First-principles data

We ran r²SCAN on Mg₄In₃ (space group #176) and found that its minimum Mg–In interatomic distance is 3.06 angstrom.
When BaSrYWO₆ (space group #3) is calculated with r2SCAN+U, the minimum W–O interatomic distance is 1.92 angstrom, the minimum Y–O interatomic distance is 2.20 angstrom, the minimum Sr–O interatomic distance is 2.57 angstrom and the minimum Ba–O interatomic distance is 2.70 angstrom.
We ran r²SCAN on Zn₃MnSe₄ (space group #215) and found that its minimum Zn–Se interatomic distance is 2.50 angstrom and its minimum Mn–Se interatomic distance is 2.54 angstrom.
We ran r2SCAN+rVV10 on Ba3Ga2Te6 (space group C2/c) and found that its minimum Ga–Te interatomic distance is 2.59 angstrom and its minimum Ba–Te interatomic distance is 3.45 angstrom.
When Ba₃Mg₉Zn₂ (space group #71) is calculated with r²SCAN, the minimum Mg–Zn interatomic distance is 2.87 angstrom, the shortest Mg–Mg distance is 2.95 angstrom and the minimum Ba–Mg interatomic distance is 3.64 angstrom.
We ran r2SCAN+rVV10 on C₂₄H₁₆Cl₂Cu₂N₂O₂ (space group #2) and found that its minimum H–C interatomic distance is 1.08 angstrom, its minimum N–C interatomic distance is 1.32 angstrom, its shortest C–C distance is 1.36 angstrom, its minimum C–O interatomic distance is 1.36 angstrom, its minimum N–Cu interatomic distance is 1.93 angstrom and its minimum Cu–Cl interatomic distance is 2.28 angstrom.
When α″-Cd3As2 (space group P42/nmc) is calculated with r2SCAN+rVV10, the minimum Cd–As interatomic distance is 2.60 angstrom.
We ran r²SCAN on Nd₃Cu₄Sn₄ (space group #71) and found that its shortest Cu–Cu distance is 2.55 angstrom, its minimum Cu–Sn interatomic distance is 2.65 angstrom and its minimum Nd–Sn interatomic distance is 3.10 angstrom.
When NbRuRhGe (space group #119) is calculated with r²SCAN, the minimum Nb–Rh interatomic distance is 2.72 angstrom, the minimum Nb–Ru interatomic distance is 2.72 angstrom and the minimum Ru–Ge interatomic distance is 2.72 angstrom.
We ran r²SCAN on CaPtN (space group P42/mmc) and found that its minimum Pt–N interatomic distance is 1.89 angstrom and its minimum Ca–N interatomic distance is 2.58 angstrom.
When KBaOsO4 (space group I4mm) is calculated with r²SCAN, the minimum Os–O interatomic distance is 1.92 angstrom, the minimum Ba–O interatomic distance is 2.65 angstrom and the minimum K–O interatomic distance is 2.76 angstrom.
We ran r²SCAN on Heusler TmPd₂In and found that its minimum Pd–In interatomic distance is 2.89 angstrom and its minimum Tm–Pd interatomic distance is 2.89 angstrom.
When CuAl₂S₄ (space group #121) is calculated with r²SCAN, the minimum Al–S interatomic distance is 2.26 angstrom and the minimum Cu–S interatomic distance is 2.29 angstrom.
When ScZr₃C₂S₂ (space group #156) is calculated with r²SCAN, the minimum Zr–C interatomic distance is 2.32 angstrom, the minimum Sc–C interatomic distance is 2.34 angstrom, the minimum Sc–S interatomic distance is 2.67 angstrom and the minimum Zr–S interatomic distance is 2.68 angstrom.
When BaU₂B₂O₁₀ (space group #12) is calculated with r²SCAN, the minimum B–O interatomic distance is 1.34 angstrom, the minimum U–O interatomic distance is 1.82 angstrom and the minimum Ba–O interatomic distance is 2.58 angstrom.
When lead hexafluorozirconate (space group #225) is calculated with r²SCAN, the minimum Zr–F interatomic distance is 2.02 angstrom and the minimum Pb–F interatomic distance is 2.46 angstrom.
When Sr₂LaPtO₆ (space group #225) is calculated with r²SCAN, the minimum Pt–O interatomic distance is 1.95 angstrom, the minimum La–O interatomic distance is 2.29 angstrom and the minimum Sr–O interatomic distance is 3.01 angstrom.
We ran r²SCAN on Ba2Zn3 (space group R-3m) and found that its shortest Zn–Zn distance is 2.70 angstrom and its minimum Ba–Zn interatomic distance is 3.46 angstrom.
When Ag2SnGeTe4 (space group Fmm2) is calculated with r2SCAN+rVV10, the minimum Ge–Te interatomic distance is 2.59 angstrom, the minimum Ag–Te interatomic distance is 2.80 angstrom and the minimum Sn–Te interatomic distance is 2.97 angstrom.
We ran r²SCAN on BaPdCu (space group #187) and found that its minimum Pd–Cu interatomic distance is 2.54 angstrom and its minimum Ba–Pd interatomic distance is 3.39 angstrom.
We ran r²SCAN on Ca₃Pd₆Sn₂ (space group #229) and found that its minimum Pd–Sn interatomic distance is 2.67 angstrom and its minimum Ca–Pd interatomic distance is 3.01 angstrom.
We ran r²SCAN on La₂AuIn (space group #225) and found that its minimum La–Au interatomic distance is 3.36 angstrom and its minimum La–In interatomic distance is 3.36 angstrom.
When Na2HgI4 (space group Fd-3m) is calculated with r2SCAN+rVV10, the minimum Hg–I interatomic distance is 2.83 angstrom and the minimum Na–I interatomic distance is 3.16 angstrom.
We ran r2SCAN+rVV10 on Na3TmBi2Se6 (space group C2/m) and found that its minimum Tm–Se interatomic distance is 2.84 angstrom, its minimum Bi–Se interatomic distance is 2.93 angstrom and its minimum Na–Se interatomic distance is 2.98 angstrom.
We ran r²SCAN on MoCrC (space group #14) and found that its minimum Cr–C interatomic distance is 2.01 angstrom and its minimum Mo–C interatomic distance is 2.08 angstrom.
When YRhCuAu (space group #47) is calculated with r²SCAN, the minimum Cu–Au interatomic distance is 2.79 angstrom and the minimum Y–Rh interatomic distance is 2.79 angstrom.
We ran r2SCAN+rVV10 on FrS3 (space group P-1) and found that its shortest S–S distance is 2.03 angstrom and its minimum Fr–S interatomic distance is 3.57 angstrom.
When FrCa₂Ta₃O₁₀ (space group #123) is calculated with r²SCAN, the minimum Ta–O interatomic distance is 1.78 angstrom, the minimum Ca–O interatomic distance is 2.49 angstrom and the minimum Fr–O interatomic distance is 3.25 angstrom.
We ran r²SCAN on Sc₂Co₂Al (space group #65) and found that its shortest Co–Co distance is 2.32 angstrom, its minimum Sc–Co interatomic distance is 2.63 angstrom and its minimum Co–Al interatomic distance is 2.65 angstrom.
When Bi₂MnScO₆ (space group #15) is calculated with r2SCAN+U, the minimum Mn–O interatomic distance is 1.92 angstrom, the minimum Sc–O interatomic distance is 2.03 angstrom and the minimum Bi–O interatomic distance is 2.17 angstrom.
We ran r2SCAN+U on NaNi₂(SeO₄)₂(OH)·H₂O (space group #8) and found that its minimum H–O interatomic distance is 0.97 angstrom, its minimum Se–O interatomic distance is 1.62 angstrom, its minimum Ni–O interatomic distance is 1.99 angstrom and its minimum Na–O interatomic distance is 2.40 angstrom.
When Rb₄TlNp₃Se₈ (space group #166) is calculated with r2SCAN+rVV10, the minimum Np–Se interatomic distance is 2.89 angstrom, the minimum Tl–Se interatomic distance is 3.07 angstrom and the minimum Rb–Se interatomic distance is 3.34 angstrom.